First-principles data

Formula	Space group	System	Theory	Remark	Result
zincblende ZnS(110) surface with one H₂S adsorbed per surface Zn atom and 1/3 of the molecules dissociated to SH + H	-	band of the wag of SH2 bonded to Zn (mixed with the rock of SH2 bonded to Zn; the higher in wavenumber of 2 such; one mode per cell) at the reacting site before the step S-H* + HfCl4 → S-HfCl3* + HCl, 1.2 nm² supercell	rev-vdW-DF2	not checked against measurements	per-cell infrared absorption intensity for light polarized normal to the surface 0.1 km/mol
polar orthorhombic ZrO₂ whose cation sites are 3.12% La and 3.12% Sc, with 1.56% of the O sites vacant to compensate	-	fully relaxed Zr₃₀LaScO₆₃ supercell, one special quasi-random structure	r2SCAN+rVV10	-	average clamped static dielectric constant 25.5; static relative permittivity εr along the long axis a at constant strain 22.0; constant-strain static dielectric constant, b-axis component 26.3; static dielectric constant along the polar c axis at fixed strain 28.2
monoclinic HfO₂, space group P21/c, anion-doped with carbon (3.12% of anion sites) and containing 3.12% compensating oxygen vacancies	-	Hf₃₂C₂O₆₀ periodic cell, no epitaxial constraint, relaxed lattice	r²SCAN	not checked against measurements	E − E_Pca2_1 -90.6 meV per formula unit
amorphous In-Zn oxide (In:Zn = 1:5)	-	O atom (bonded to 1 In and 3 Zn; 2.96 Å from the defect) at an O vacancy holding one H (charge -1; as H on metal; the missing O was bonded to 1 In and 3 Zn; nearest metals Zn at 1.9 Å, Zn at 2.0 Å, Zn at 2.1 Å, In at 2.6 Å and Zn at 3.1 Å)	LAK on r2SCAN geometries	such values missed their lab check; a learned potential made the glass; metals trap two of the electrons, and in HSE06 such forms are almost never as stable as charge +1	¹⁷O QCC (C_Q) 2.50 MHz
α-quartz SiO₂	P3₂21	Ge_{Si}–Kᵢ, charge 0, spin 1/2, about C1 symmetry, nucleus: Ge with 4 O at 1.83 to 1.90 Å, part of the defect and with the most spin	DD-PBE0 on HSE06 geometries	this charge is never the stable one	nuclear quadrupole coupling constant CQ of ⁷³Ge -43.8 MHz; ∫(ρ↑ − ρ↓) dV over the atom's Voronoi cell 0.520 electrons
Al centre with 2 N(CH₃)₂ groups adsorbed at the Al/Ru-terminated (110) face of RuAl	-	-	RPBE//rev-vdW-DF2	the same calculation in rev-vdW-DF2 missed its lab check	E_form using solid Al and CH₄, NH₃ and H₂ gases as references 3.55 eV
β-Ga₂O₃	C2/m	Be_{Ga}–Li_{Ga}, S = 1/2 center of charge -2 and roughly C1 symmetry, on one Ga site coordinated by 4 O at 1.84 Å on average and another by 6 O at 2.00 Å on average	PBEsol on HSE06 geometries	-	sum of Be atomic spin populations -0.01 electrons; sum of Ga atomic spin populations -0.01 electrons; sum of Li atomic spin populations 0.00 electrons; sum of O atomic spin populations 1.02 electrons
F-terminated m-HfO₂(1̄11) (18.3 F nm⁻²)	-	C atom (bonded to 3 H, and to Hf of the surface) of intact adsorbed AlMe3, at a coverage of 0.76/nm²	r2SCAN ΔSCF on r2SCAN+rVV10 geometries	its lab check passed, but had no case like this; the surface is metastable, as it has a lower form; partly dissociated, with a bond stretched by over 18%; at best metastable, as a reacted form is lower; a bond of the surface opens	EB(C 1s) (adsorbate-free surface E_vac = 0, calibrated to one experimental line) 290.15 eV
a shorted capacitor of wurtzite Al0.67Sc0.33N (0001) between Ru(0001) electrodes	-	8 cation planes thick, ordered alloy with zigzag chains of the rarer cation, hcp Ru strained to fit the film, abrupt single-domain model, with 1/3 N removed for each outermost cation at its top interface, at the top electrode	PBEsol on r2SCAN+rVV10 geometries	the same calculation in r2SCAN+rVV10 missed its lab check; includes any change in the interface's bonding	electron barrier change ΔΦn upon polarization switching (away from the electrode minus toward it) 0.44 eV
conversion of adsorbed Pt(cod) and adsorbed O into adsorbed Pt(cyclo[CH₂CH₂CHCHCH₂CHCHCH]) and adsorbed OH on platinum(111)	-	cod: 1,5-cyclooctadiene	harmonic transition-state theory on rev-vdW-DF2	this method missed its lab check on barriers	log10 of the forward rate constant in s⁻¹ at 200 °C, per site at unit coverages 1.0; log10 of the forward rate constant in s⁻¹ at 300 °C, per site at unit coverages 3.2; log10 of the forward rate constant in s⁻¹ at 400 °C, per site at unit coverages 4.7; base-10 logarithm of the per-site reverse rate constant in s⁻¹ at 300 °C and unit coverages 6.2
Na interstitial in a-Ru₇₂B₂₈	-	atom relaxed after insertion at the largest voids, unweighted mean over sites	RPBE on r2SCAN geometries	the same calculation in r2SCAN missed its lab check; a learned potential made the glass; other atoms move most in some hops; single hops understate the barrier to diffusion	Em of the easiest single hop 1.62 eV
amorphous HfO2 on monolayer MoS2	-	S vacancy (charge 0; 1.5 Å into the monolayer MoS2 from the interface; nearest its centre are Mo at 2.3 Å, Mo at 2.4 Å and Mo at 2.5 Å) in a stack	PBEsol on HSE06+D3(BJ) geometries	atoms' shifts narrowly missed their lab check; one small model of the interface	change in initial-state O 1s binding energy caused by the defect at one atom 4.3 Å from its centre 0.01 eV
w-AlN	-	Ca_{Al}–V_{N}, charge -1, spin 1/2, about C1 symmetry, nucleus: Al with 4 N at 1.89 to 1.91 Å, 3.02 Å from the atom with the most spin	HSE	the isotropic part lacks core polarization	aluminum-27 A-tensor principal value closest to zero 12.4 MHz; ²⁷Al principal hyperfine constant Aii (middle in magnitude) 12.6 MHz; aluminum-27 A-tensor principal value with the largest magnitude 16.1 MHz
unsupported (010) nanosheet comprising 6 cationic layers of orthorhombic Pbcn-ZrO₂	-	top and bottom surfaces each with 2 H₂O added per 26 Å², Miller indices of the 5.0 × 5.6 × 5.2 Å cell	one-shot HSE06 on r2SCAN+rVV10 orbitals and geometries	the same calculation in r2SCAN+rVV10 missed its lab check; the Pbcn crystal isn't quite a minimum; it may have no barrier to the lower form; only metastable	E_surf (mean of both faces, relative to the crystal and free H2O at 0 K) 0.01 J/m^2
the aqueous cleavage of the Sn-O bond of SnF3-OSn(OH)3 (a cluster model of SnO2) by H3PO4	-	3 further explicit waters, etchant at 1 mol/L, a path on which the metal first binds the new group	ωB97M-V/SMD//B3LYP-D4	this method missed its lab check; the change with temperature is unreliable; rough, as its top isn't a saddle; the metal has fewer neighbors than in many solids, so may react far more easily than its film; the metal may hold too few waters; ωB97M-V's barriers on metals are below measured ones; forms with a further bridge, which can be much lower, were left out	free energy of activation ΔG_act (80 °C, max. rise from reactants or any prior minimum) 73.4 kJ mol⁻¹; log10 of the reaction rate per bond in 1/s from the Eyring equation at 80 °C with 1 M etchant 2.0; free energy of activation ΔG_act (160 °C, max. rise from reactants or any prior minimum) 75.1 kJ mol⁻¹; log10 of the reaction rate per bond in 1/s from the Eyring equation at 160 °C with 1 M etchant 3.9
Y interstitial in a-Ru₅₀Ti₅₀	-	atom relaxed after insertion at the largest voids, unweighted mean over sites	r²SCAN	not checked against measurements; a learned potential made the glass; the glass settled further at some sites	dissolution energy relative to bulk Y 0.34 eV; insertion energy at the transition state of the easiest hop, with respect to bulk Y 2.00 eV
amorphous InGaZnO_x (In/Ga/Zn molar ratio 5/1/6)	-	In atom (neighbours O at 2.04, 2.09, 2.14, 2.16 and 2.29 Å; nearest metal In at 3.07 Å; 2.15 Å from the defect) at an O vacancy (charge +2; the missing O was bonded to 3 In; nearest metals In at 2.1 Å, In at 2.3 Å, In at 2.4 Å, In at 3.0 Å and In at 3.2 Å)	LAK on r2SCAN geometries	such values missed their lab check, which had only other elements; a learned potential made the glass	¹¹⁵In quadrupolar coupling constant C_Q -227 MHz; EFG tensor asymmetry 0.71
gaseous SbOF3	-	name: trifluorooxoantimony	binary-encounter-Bethe (BEB) theory on G0W0 levels//ωB97X-D3(BJ)	not checked against measurements	electron impact energy at maximum σ_ion 104 eV
Ge-Si bond breaking by HF(aq) in SiGe modeled as a GeH₂(SiH₃)-SiH₃ cluster	-	direct mechanism with no adduct intermediate, 2 additional explicit waters, etchant concentration 1 mol/L	LC-ωPBE-D3(BJ)/SMD//B3LYP-D4	this method missed its lab check	G(reactant complex) − G(separated reactants) at 25 °C 30.3 kJ mol⁻¹; ΔG(25 °C) for separated reactants → TS (Ge–Si cleavage with Ge–F formation and 3 H transfers) 199.3 kJ mol⁻¹; Gibbs free energy change from the separated reactants to the product complex at 25 °C 26.3 kJ mol⁻¹
Li interstitial in a-Ti₃₇Al₂₇C₃₆	-	atom relaxed after insertion at the largest voids, unweighted mean over sites	r²SCAN	not checked against measurements; a learned potential made the glass; an estimate, as the glass settled further at some sites	dissolution energy relative to bulk Li 0.24 eV
homogeneous gas reaction in which MoO₂Br₂ and GeH₄ swap ligands to yield MoH(O)₂Br and GeH₃Br	-	-	transition-state theory with Eckart tunneling on r2SCAN-D4//ωB97X-D3(BJ)	not checked against measurements	log10 k_HPL at 100 °C (k in cm³/molecule/s) -30.7; log10 k_HPL at 200 °C (k in cm³/molecule/s) -27.0; log10 k_HPL at 300 °C (k in cm³/molecule/s) -24.6; log10 k_HPL at 400 °C (k in cm³/molecule/s) -22.8
bare Rh(111)	-	band of the umbrella of CH3 bonded to Al (one mode per cell) at the reacting site after the step AlMe3 → AlMe2* + Me*, 1.0 nm² cell	rev-vdW-DF2	such values missed their lab check in r2SCAN+rVV10; the product may have lower forms	vibrational frequency in the harmonic approximation 1167 cm-1
gas-phase dissociative ionization e⁻ + Zr(NH2)2(NMe2)2 → Zr(NH2)2(NMe2) + NMe2⁺ (rearranged) + 2 e⁻	-	-	r2SCAN-D4//ωB97X-D3(BJ)	not checked against measurements	thermodynamic threshold (T = 0 K) 9.45 eV
CoSi	P2₁3	boron atoms randomly occupying silicon lattice sites, 24% of Si sites or 12.0 defects per 100 total sites, initial magnetic moments parallel	LDA on PBEsol geometries	-	average local moment magnitude 0.01 Bohr magnetons; highest absolute value of the atom-resolved magnetic moments mi 0.17 Bohr magnetons
amorphous HfO2 on amorphous In3GaZn2O8	-	O atom (bonded to 1 Zn at 1.98 Å, 1 Hf at 2.01 Å and 1 In at 2.11 Å; 6.5 Å from the defect's centre; 0.7 Å into the amorphous In3GaZn2O8 from the interface) at an O vacancy with added 2 H (charge +4; 0.3 Å into the amorphous In3GaZn2O8 from the interface) in a stack	HSE06 ΔSCF	atoms' shifts narrowly missed their lab check; one small model of the interface; includes a wider rearrangement of the stack; the passivant doesn't stay bonded at the defect	XPS binding-energy shift of O 1s from the same atom's defect-free value 0.72 eV
Ir interstitial in a-HfAl₂O₅	-	+1 charge state, average over supercells	PBEsol on r2SCAN geometries	not checked against measurements; a learned potential made the glass; may be too low, as a lower state was found; a lower path may be missing; an electronic state is unsure	effective migration barrier over 10 Å, measured from the lowest site 3.96 eV
beta-Si₃N₄	P6₃/m	Mg_{Si}–Mg_{Si}, charge -2, atom: Mg with 4 N at 1.92 to 2.04 Å, part of the defect	r²SCAN	-	ground-state Bader charge of Mg 1.61 e
amorphous InGaZnO_x (In/Ga/Zn molar ratio 1/3/6)	-	O atom (of those within 4 Å) whose 1s level changes most at an O vacancy (charge +2)	r2SCAN with half a core hole	such values missed their lab check; a learned potential made the glass; some sites aren't minima in HSE06; most sites include a lasting rearrangement of the glass	O K-edge XAS centroid (528–548 eV, 1 eV broadening, calibrated to the measured ZnO peak, averaged over 37 sites) 538.85 eV; min E_centroid across 37 sites for O K-edge XAS (528–548 eV, 1 eV broadening, calibrated on the measured ZnO peak) 538.35 eV; normalized first moment of the O K-edge XAS over 528–548 eV (1 eV broadening, energy axis aligned to the experimental ZnO peak, highest of 37 sites) 539.54 eV; 1-standard-deviation spread in the center of gravity of the O K-edge absorption spectrum over 37 sites 0.26 eV; spectral centroid Ec of the O K-edge absorption over 528–548 eV at 1 eV broadening, calibrated using the measured ZnO peak and averaged over the 4 sites with 2 Ga + 1 Zn coordination 539.19 eV; spectral centroid Ec of the O K-edge absorption over 528–548 eV at 1 eV broadening, calibrated using the measured ZnO peak and averaged over the 3 sites with 2 Ga + 2 Zn coordination 538.62 eV
Ta(NMe2)5 adsorbed on bare NiSi(010), in the setting Pnma, whose b is the shortest axis	-	coverage 0.44 per nm², intact	rev-vdW-DF2	not checked against measurements; the thin slab distorts; the surface is metastable, as it has a lower form; at best metastable, as a reacted form is lower in r2SCAN+rVV10	adsorption energy, defined as E(adsorbate/surface) − E(surface) − E(free adsorbate) -1.22 eV
Cu(CH3C(O)CHC(CH2)O)(acac) adsorbed on Al/Cu-terminated θ-CuAl2(101)	-	acac: acetylacetonate	rev-vdW-DF2	this method missed its lab check; some starts fell apart, so it may be short-lived	E_form using solid Cu and CH₄, H₂O and H₂ gases as references 7.87 eV
Si₂N₂O	Cmc2₁	Al_{Si}–N_{O}, charge 0, spin 1, about C1 symmetry, nucleus: N with 2 Si at 1.69 Å and 1 Al at 1.79 Å, 2.89 Å from the atom with the most spin, mean of 2 alike	PBEsol on HSE06 geometries	-	isotropic hyperfine parameter A_iso of ¹⁴N 3.50 MHz; ¹⁴N anisotropic hyperfine constant b (A∥ = a + 2b) 2.17 MHz; ∫(ρ↑ − ρ↓) dV over the atom's Voronoi cell 0.085 electrons
gaseous SbH2F	-	name: fluorodihydridoantimony	G0W0@ωB97X-D3(BJ)//ωB97X-D3(BJ)	-	binding energy of occupied level 1, counted from the highest, with levels of like energy grouped 10.4 eV